First-principles data

1. ZnTe0.756S0.244 (F-43m), random substitutional alloy: HSE06 theoretical band gap with spin-orbit coupling 1.94 eV, theoretical gap bowing 2.35 eV, bowing with spin-orbit coupling 2.41 eV
2. Co2La5(100) surface (C2/c), terminated by La over Co: r2SCAN work function 2.56 eV
3. LaPO4 (P6222), (10-10) surface, ending in 2 O over 2 O and La2P2, from the bulk band edges: HSE06 ionization energy 8.41 eV
4. CuW0.25Mo0.75O4 (P-1), random substitutional alloy: r2SCAN mean sizes of spin moments in atomic spheres (Cu) 0.66 μB
5. Ba2Sc2B4O11 (C2/c), V(Sc)^{0}, site 4a at 0 0 0, Sc-rich: r2SCAN defect formation energy 13.42 eV
6. In2Au2CaBa(10-11) surface (P-3m1), terminated by Au over In: r2SCAN work function 3.52 eV
7. Nb3Bi7O18 (P1), F(O), site 1a at 0.31 0.47 0.93, in the growth that favours it most: r2SCAN with HSE06 band edges (remark: further charges may be stable) formation energy with Fermi level at valence band top (charge +1) -1.95 eV
8. zinc blende ZnTe, diffusion of interstitial bromine, q = -1: HSE06 migration barrier (in all three dimensions) 0.88 eV
9. SnCd2GeP4 (I-4), In(Cd), site 2a at 0 0 0: r2SCAN with HSE06 band edges (remark: further charges may be stable) transition level above valence band (+1/0) 1.39 eV, transition level below conduction band (+1/0) 0.01 eV
10. SnHf3O8 (P2), Al(Sn), in the growth that favours it most: r2SCAN with HSE06 band edges formation energy with Fermi level in mid gap 0.69 eV
11. SnZnCu2SeS3(11-1) surface (P1), terminated by Se over CuZn, from the bulk band edges: r2SCAN ionization energy 5.57 eV
12. SnTiCa2Si2O10 (P-1), Al(Sn): r2SCAN with HSE06 band edges emission width at 300 K (electron capture at charge 0) 0.83 eV
13. Rb2SrThS4 (P2/m), Sr on Rb's site, site 1e at 0.5 0.5 0: r2SCAN+rVV10 with HSE06 band edges (remark: further charges may be stable) zero phonon line (hole capture at charge 0) 2.94 eV, relaxation energy (hole capture at charge 0) 0.43 eV, mean phonon energy (hole capture at charge 0) 27 meV, lower bound on the Huang Rhys factor (hole capture at charge 0) 16.0, classical barrier to nonradiative capture (hole capture at charge 0) 3.63 eV, emission peak if radiative (hole capture at charge 0) 2.51 eV
14. rhombohedral barium cyanamide(41-50) surface, terminated by N over BaC (out of BaCN), half a plane of N, Ba, C, N (out of BaCN), BaC and N, from the bulk band edges: r2SCAN electron affinity 1.69 eV
15. C3H4KN7O (P21), (10-1) surface, ending in K (out of KH) over O, H (out of KH) and HN2, from the bulk band edges: r2SCAN+rVV10 ionization energy 5.37 eV
16. PtLaGe(101) surface (I41md), terminated by half a plane of La over Pt and, on the other side, terminated by half a plane of La over La and Ge: r2SCAN mean surface energy 1.28 J/m², mean tensile surface stress averaged over directions 0.4 N/m
17. Co2ZnGe (Fm-3m), (111) surface, ending in Co over Ge: r2SCAN work function 3.87 eV
18. Sn7Ru3(100) surface (Im-3m), terminated by 2 Sn over RuSn4: r2SCAN work function 4.58 eV
19. Mo2RuS4(010) surface (P-1), terminated by S over MoS, from the bulk band edges: r2SCAN electron affinity 4.56 eV
20. Ti4N3 (Cmmm), (201) surface, ending in Ti4N3 over Ti4N3: r2SCAN outer atoms move out from slab middle (Ti) -0.09 Å, outer atoms move out from slab middle (N) 0.09 Å
21. La2Si2O7 (lanthanum disilicate) (P1), Mg(La), site 1a at 0.06 0.53 0.48: r2SCAN with HSE06 band edges (remark: further charges may be stable) unpaired electrons (charge 0) 1, unpaired electrons (charge -1) 0.00
22. Mg2TeSe (I-42d), Li(Mg), in the growth that favours it most: r2SCAN+rVV10 with HSE06 band edges formation energy with Fermi level at valence band top (charge +1) 0.85 eV, formation energy with Fermi level at valence band top (charge 0) 1.00 eV, formation energy with Fermi level at valence band top (charge -1) 2.05 eV
23. HfZrO4 (HZO) (Pc), La(Zr)–Y(Zr) complex, an ordered alloy: r2SCAN (remark: the host may rearrange around La_Zr–Y_Zr(+2); the host may rearrange around La_Zr–Y_Zr(+1)) transition level above valence band (+2/+1) -0.14 eV
24. Pr5Si2O17Se3F (P-1), S(F): HSE06 (remark: further charges may be stable; 4f levels left out) transition level above valence band (+3/+2) 1.60 eV, transition level below conduction band (+3/+2) 3.99 eV, transition level above valence band (+2/+1) 2.02 eV, transition level below conduction band (+2/+1) 3.56 eV, transition level above valence band (+1/-1) 2.46 eV, transition level below conduction band (+1/-1) 3.12 eV